Computed values

DFT (r2SCAN) run on Ti₃Mo₂Ni (P4/mmm, tetragonal), neutral vacant Ni site (Va(Ni)), 24-atom cell, from the pure elements finished: formation energy = 2.3 eV
AM05 run on ordered Mg₀.₂₅Cd₀.₂₅Zn₀.₅O (P2/m, monoclinic), neutral Cd-on-Mg antisite (Cd(Mg)), 32-atom cell, from the pure elements (remark: doubtful: it includes the strain energy of another functional's geometry) finished: formation energy = 3.4 eV
r2SCAN+D3(BJ) run on ordered Hf₀.₅Ti₀.₅Te₂ (P3̄m1, trigonal), neutral vacant Te site (Va(Te)) (site 1 of 4), 36-atom cell, from the pure elements finished: formation energy = 2.3 eV
DFT-PBEsol run on Ir₇Rh (Fm3̄m, cubic), neutral vacant Rh site (Va(Rh)), 32-atom cell, Rh-rich (remark: doubtful) finished: formation energy = 2.1 eV
TPSS run on Cd5Hg3Se6Te2 (P1), neutral Hg vacancy (next to 4 Se), 32-atom cell, from the pure elements (remark: doubtful: it includes the strain energy of another functional's geometry) finished: formation energy = 1.8 eV
DFT-PBEsol run on MgNb₂Ir₃ (P4/mmm, tetragonal), neutral Nb-on-Mg antisite (Nb(Mg)), 24-atom cell, from the pure elements finished: formation energy = -0.4 eV
PET-MAD-S 1.6 (machine-learned potential) run on ordered WReS₀.₅Se₃.₅ (P1, triclinic), neutral W-on-Se antisite (W(Se)) (site 3 of 7), 24-atom cell, from the pure elements (remark: doubtful: it includes the strain energy of another functional's geometry) finished: formation energy = 4.2 eV
DFT-PBEsol run on Ti₃Mo₃Al₂ (R32, rhombohedral), neutral C interstitial (Cᵢ), 32-atom cell, from the pure elements finished: formation energy = 0.8 eV